At the DFT (PBEsol) level, CeSeH [P63/mmc] shows a formation energy of -1.37 eV per atom. According to HISS, MoPt3 intermetallic [Pmmn] (+1.6% biaxial strain in the (100) plane) has a computed band gap of 0.00 eV. According to BLYP, argyrodite Li6PO5Cl (remark: doubtful: it includes the strain energy of another functional's geometry) has a formation energy of -2.33 eV per atom. At the r2SCAN meta-GGA level, the strontium magnesium arsenide Sr2MgAs2 [Cmc21] shows a mean atomic volume of 28.9 Å³/atom. At the rigid-ion Morse (force field) level, the strontium manganese oxide Sr2MnO3 [Immm] (+0.5% uniaxial strain along [010]) (remark: doubtful: it relaxed to a cell whose proportions differ from the given one's by over 8%) shows an E(ε) − E(0) of 0.174 meV atom⁻¹ and a stress along the uniaxial loading direction (positive for tension) of 0.698 GPa. According to r2SCAN+D3(BJ), BiInSb2S6 [Cm] has a mean atomic volume of 24.5 Å³/atom. According to HSE06 hybrid DFT, Zn2SnTe2Se2 [P2] has a computed band gap of 0.64 eV. According to r2SCAN+rVV10, the lanthanum iron germanide La3FeGe [P4mm] has a formation energy of -0.22 eV per atom.